Simulation summary

crystal & system & functional & remark & log10 of the uptake rate ratio of W(110) to Si3N4 at 150 °C & log10 of the uptake rate ratio of W(110) to Si3N4 at 250 °C & log10 of the uptake rate ratio of W(110) to Si3N4 at 350 °C \\
\hline
bare W(110) versus amorphous Si3N4 with 4.3 NH2 and 4.3 NH per nm² & initial uptake of bis(ethylbenzene)molybdenum after the inhibitor aniline (100 Pa; a layer with a one-molecule gap in each cell wherever it stays), precursor at 10 Pa & transition-state theory on optB88-vdW//r²SCAN+rVV10 (no better than guessing on published processes) & r2SCAN+rVV10 missed its lab check on sticking probabilities; first steps on ideal surfaces, not a film's selectivity; one patch of a glass that a learned potential made; the slab has a lower form; this approach missed its lab check on selectivity; uptake on Si3N4 is rough; uptake on W(110) may be too high & 14.7 & 13.2 & 12.2 \\